r2SCAN molecular dynamics run on free-standing SLG, recoil ejection of C from the surface, PKA: outermost C, 3 C-C bonds to the surface, recoil energy 22.07 eV at polar angle 25° from the outward normal, random unblocked azimuth, 3.91 nm² cell, 0 K, single MD trajectory finished: C rise (t = 3.43 fs) = 0.57 Å, C rise (t = 6.77 fs) = 1.08 Å, C rise (t = 10.79 fs) = 1.58 Å, C rise (t = 14.86 fs) = 2.01 Å, C rise (t = 20.75 fs) = 2.52 Å, C rise (t = 27.84 fs) = 3.02 Å
rev-vdW-DF2 run on COOH adsorbed on Rh(111) precovered with 1.9 acac per nm², 1.57 nm² cell, acac: acetylacetonate finished: sum of net atomic Bader charges over the adsorbate = -0.25 e, Δφ on adsorption = 0.13 eV, highest harmonic vibrational frequency of the adsorbate = 2875 1/cm
r2SCAN+rVV10//rev-vdW-DF2 run on reaction NH3* + I* → NH2* + HI* on Ni/Si-terminated NiSi(010) (axes b < a < c) (remark: the same calculation in rev-vdW-DF2 missed its lab check) finished: ETS − EIS, with the reactants adsorbed separately as the initial state = 1.72 eV
optB88-vdW//rev-vdW-DF2 run on elementary step Al(CH2CHCH2)(CH3)* + * → Al(CH2CHCH2)* + CH3* on Al-terminated Ni2Al3(10-11) (remark: the same calculation in rev-vdW-DF2 missed its lab check; the barrier may be too low, as DFT didn't follow the whole path) finished: reaction barrier measured from the adsorbed reactant = 0.62 eV
r2SCAN+rVV10 run on bare (111)-oriented Cu, band of the bend of CH bonded to two C and Ru (mixed with the C-C stretch of CH bonded to two C and Ru; the 4th highest in wavenumber of 6 such; 2 modes per cell) at the reacting site after the step RuCp2 → Ru(C5H5)* + C5H5*, cell covering 0.9 square nanometres (remark: the product may have lower forms) finished: weight of the assigned motion in the band = 46 %
HSE06 run on Si on C's site near the interface of nitrided SiO2 on the polar faces of 4H-SiC, 0.4 Å into the 4H-SiC from interface 2, the C face, (000-1), of 4H-SiC against nitrided SiO2, at a site bonded to 1 O + 3 Si (remark: one site in one model; a charge may be bound only by the small cell) finished: net spin moment, q = -1 = 1 Bohr magnetons, distance from the Si atom to its nearest bonded neighbor, O, in the -1 charge state = 1.620 Å, intrinsic atomic orbital (IAO) partial charge of Si in charge state -1 = 0.41 e, largest Hirshfeld-projected spin on any one atom, an Si atom, charge state -1 = 0.16 Bohr magnetons
r2SCAN run on Ga2O3 with an amorphous structure, Ga atom (bonded to 4 O at 1.80 to 1.86 Å), melt-quench model no. 5, without defects (remark: such values missed their lab check; a learned potential made the glass) finished: ⁷¹Ga quadrupole coupling C_Q (eQV_zz/h) = 12.9 MHz, electric field gradient asymmetry parameter = 0.74
r2SCAN run on ordered Hf0.5Zr0.5O2 in Pc, No. 7, (Al_{Zr}–H_{i}) defect complex, spin-polarized, total moment 0 μB at charge state 0 and 1 μB at charge state -1 (remark: one charge is never the lowest (negative U); one charge would lose its carrier to a band; such energies were too low in their lab check) finished: Franck-Condon photoionization energy for electron release from charge -1 = 0.91 eV
harmonic transition-state theory on optB88-vdW//rev-vdW-DF2 run on surface dissociation step CH2CCHCO* + * → CHCCHCO* + H* on Al/Ru-terminated RuAl(110) (remark: the same calculation in rev-vdW-DF2 missed its lab check on barriers) finished: log10(k1/s⁻¹), forward step, T = 200 °C = 12.5, log10(k1/s⁻¹), forward step, T = 300 °C = 12.7, log10(k1/s⁻¹), forward step, T = 400 °C = 12.7, log₁₀(k_−1/s⁻¹), reverse step, per site with θ = 1 for each reacting adsorbate, T = 300 °C = 6.8
r2SCAN run on wurtzite AlN with Zn on 16.7% of the cation sites and Ti on 16.7% of the cation sites, (0001) film at -1% biaxial strain, one quasi-random Al32Zn8Ti8N48 cell, lowest unconstrained path found for polarization reversal in 48 formula units (remark: not checked against measurements) finished: ferroelectric switching barrier = 85.6 meV per formula unit
r2SCAN+rVV10 run on heterobilayer of SnSSe over ZrS2, stacked AbC CaB, with atomic planes S, Sn, Se from the bottom up in the upper layer, sites labeled bottom to top, uppercase for anions and lowercase for cations, strained to the same lattice parameter (remark: not checked against measurements) finished: ΔE relative to AbC AbC stacking = 76.73 meV per unit cell, spacing of the atomic planes bounding the van der Waals gap = 3.660 Å, out-of-plane potential difference (top minus bottom, in vacuum) = 401.1 mV
r2SCAN+rVV10 run on F-adsorbed GaN(10-10) (θ = 8.1 F/nm², initially adsorbate-free surface), removal of one surface atom as GaF3(g), simulation cell with a 0.99 nm² cross-section parallel to the surface (remark: not checked against measurements; a rebuilt layer, which a real surface needn't reach; an upper bound) finished: ΔE_rem (minimum over sites found, any ligands supplied by the surface) = 5.57 eV